DFT results

Calculations on NaLi3H4Se4 (C2) with optB88-vdW (remark: doubtful: it includes the strain energy of another functional's geometry) yield an energy of mixing from LiHSe and NaHSe in the Cc structure of 5.353 meV/atom.